Simulation summary

- VNbC2 (P4/mmm): GGA-PBE bulk modulus K 296 GPa
- Sr2TiGeO6 (Fm-3m): r²SCAN bulk modulus K 194 GPa
- In6PAs3Sb2 (Pmm2): DFT-LDA bulk modulus K 56 GPa
- NbSi3CGe3 (R3m): GFN1-xTB (tight binding) bulk modulus K 44 GPa
- NaLaBiI (P4/mmm): r²SCAN bulk modulus K 35 GPa
- ordered In0.4Al0.6P (R3m): PET-OMat-S (machine-learned potential) bulk modulus K 72 GPa
- Al3NP2 (I-4m2): PW91 bulk modulus K 100 GPa
- InLiSe (P4/mmm): GGA-PBEsol bulk modulus K 29 GPa
- rock-salt CsF (Fm-3m): GGA-PBE bulk modulus K 21 GPa; vs experiment: bulk modulus 23.5 GPa (rock-salt)
- InAlPSb (P3m1): PBE+D3(BJ) bulk modulus K 58 GPa
- Ag3In2Sn (P4/mmm): MACE-MPA-0 (machine-learned potential) bulk modulus K 54 GPa
- MgZnGa4O8 (F-43m): SevenNet-0+D3(BJ) (machine-learned potential) bulk modulus K 171 GPa